First-principles data

a stack of amorphous SiO2 between Mo(110) electrodes with 1.8 extra O atoms/nm² (interface 1) was studied in HSE06 hybrid DFT (remark: one small model of the interface; this method failed its lab check), where its Φ_Bn = E_C(oxide) − E_F(metal) equals 3.04 eV.
Within B2GP-PLYP-D3(BJ)//ωB97X-D3(BJ), the gas-phase reaction e + BCl2(AsH3) → BCl(AsH3) + Cl⁺ + 2e (remark: not checked against measurements; a ligand is only loosely held, with no true bond) is found to have a thermochemical reaction threshold ΔE(0 K) of 16.79 eV.